Simulation summary

arsenic vacancy (V_As) close to the interface of gallium-terminated GaAs(001) with HfO2, 1.8 Å into the GaAs from interface 1, the upper cation-terminated (001) face of GaAs against HfO2, at a site bonded to 4 Ga by DFT (r2SCAN) (remark: one site in one model; the defect moves or rebonds away from this site; includes a wider rearrangement of the stack; not converged with the cell's size; the same calculation in HSE06 missed its lab check) => effective U for charge state -2 -1.03 eV, effective U for charge state -3 1.63 eV
interstitial O atom close to the interface between SiO2 and 4H-SiC(11-20), 1.7 Å into the 4H-SiC from interface 2, bonded to 3 Si at charge +2, bonded to 1 C + 1 Si at charge -2 by hybrid DFT (HSE06) (remark: one site in one model; includes a wider rearrangement of the stack; this method missed its lab check) => effective U for charge state -1 -0.21 eV
GeO2/Ge(111) interface with a nearby oxygen vacancy, 3.0 Å into the amorphous GeO2 from interface 1, at a site bonded to 2 Ge by HISS (remark: one site in one model; not converged with the cell's size; the same calculation in HSE06 missed its lab check) => effective U for charge state +1 -2.05 eV
interstitial O near the interface of amorphous HfO2 on amorphous Al2O3, 3.1 Å into the amorphous HfO2 from interface 1, bonded to 2 Hf + 1 O at charge +2, bonded to 3 Hf at charge -2 by DFT (r2SCAN) (remark: one site in one model; includes a wider rearrangement of the stack; the defect moves or rebonds away from this site; not converged with the cell's size; the same calculation in HSE06 missed its lab check) => effective U for charge state 0 1.10 eV, effective U for charge state -1 -0.29 eV
N on O's site in amorphous In-Zn oxide (In:Zn = 1:2), mean over sites by hybrid DFT (HSE06) (remark: a learned potential made the glass; not checked against measurements, and a related check on crystals missed; a single hole may be bound too weakly) => effective correlation energy U_eff -0.19 eV
extra Cl atom at an interstitial site near the amorphous SiO2/amorphous InGaZnO4 interface, 0.1 Å into the amorphous InGaZnO4 from interface 2, bonded to 1 O at charge +1, bonded to 1 In + 1 Si at charge -1 by DFT (r2SCAN) (remark: one site in one model; the same calculation in HSE06 missed its lab check) => effective U for charge state 0 -0.71 eV
an N vacancy near the interface of Al2O3 on Al0.25Ga0.75N(0001), 0.9 Å into the Al0.25Ga0.75N from interface 2, the N face, (000-1), of Al0.25Ga0.75N against Al2O3, at a site bonded to 1 Al + 3 Ga by TASK (remark: one site in one model; the same calculation in HSE06 missed its lab check) => effective U for charge state +1 2.83 eV, effective U for charge state 0 0.47 eV
La_Hf defect near the interface between amorphous HfO2 and the amorphous InGaZn4O7 beneath it, 0.8 Å into the amorphous HfO2 from interface 1, at a site bonded to 5 O by DFT (r2SCAN) (remark: one site in one model; involves a charge at which the stack's own anions bond to each other; the same calculation in HSE06 missed its lab check) => effective U for charge state 0 -0.73 eV
vacancy on the Si site near the interface of the HfO2/SiO2 layers on Si(110), 4.4 Å into the Si from interface 1, the upper (110) face of Si against SiO2, at a site bonded to 4 Si by HISS (remark: one site in one model; a nearby site is lower; a lower state of another sort isn't counted; the same calculation in HSE06 missed its lab check) => effective U for charge state +1 0.39 eV, effective U for charge state 0 0.64 eV, effective U for charge state -1 0.37 eV
indium vacancy (V_In) close to the interface of arsenic-terminated In0.5Ga0.5As(001) with Al2O3, 8.4 Å into the In0.5Ga0.5As from interface 2, the lower As-terminated (001) face of In0.5Ga0.5As against Al2O3, at a site bonded to 4 As by DFT (r2SCAN) (remark: one site in one model; the defect moves or rebonds away from this site; a broken-symmetry spin state; the same calculation in HSE06 missed its lab check) => effective U for charge state -1 0.31 eV
O interstitial near the interface of SiO2 and Si0.5Ge0.5(001) strained to Si, 0.8 Å into the Si0.5Ge0.5 from interface 2, bonded to 2 Si at charge 0, bonded to 2 Si at charge -2 by hybrid DFT (HSE06) (remark: one site in one model; its rebonding leaves an atom further out short of a bond; not converged with the cell's size; its depth differs with its charge; this method missed its lab check) => effective U for charge state -1 -1.71 eV
Ge DB with Ge_2O backbonding near the SiO2/Ge(001) interface, 0.6 Å into the Ge from interface 1 by TASK (remark: one site in one model; the same calculation in HSE06 failed its lab check on Si and SiC) => effective U for charge state 0 0.16 eV
V_Ga near the interface of pseudomorphic Al0.5Ga0.5N on GaN(0001), 6.2 Å into the GaN from interface 1, the Ga face, (0001), of GaN against Al0.5Ga0.5N, at a site bonded to 4 N by DFT (r2SCAN) (remark: one site in one model; the defect moves or rebonds away from this site; the same calculation in HSE06 missed its lab check) => effective U for charge state +3 0.73 eV
substitutional In on the As site near the In-terminated InAs(001) surface covered with HfO2, 8.2 Å into the InAs from interface 1, the upper cation-terminated (001) face of InAs against HfO2, at a site bonded to 4 In by HISS (remark: one site in one model; includes a wider rearrangement of the stack; not converged with the cell's size; its depth differs with its charge; the same calculation in HSE06 missed its lab check) => effective U for charge state +3 -0.28 eV
interstitial H near the interface of HfO2 on GaN(0001), 4.6 Å into the amorphous HfO2 from interface 2, the N face, (000-1), of GaN against HfO2, bonded to 1 O at charge +1, bonded to 3 Hf at charge -1 by TASK (remark: one site in one model; the H stays a proton, with its electrons on the stack's own atoms; the same calculation in HSE06 missed its lab check) => effective U for charge state 0 -2.90 eV
missing arsenic atom near the interface of In0.5Al0.5As coherently grown on In0.5Ga0.5As(001), 6.6 Å into the In0.5Ga0.5As from interface 1, at a site bonded to 2 Ga + 2 In by TASK (remark: one site in one model; not converged with the cell's size; the same calculation in HSE06 missed its lab check) => effective U for charge state 0 0.00 eV, effective U for charge state -1 0.43 eV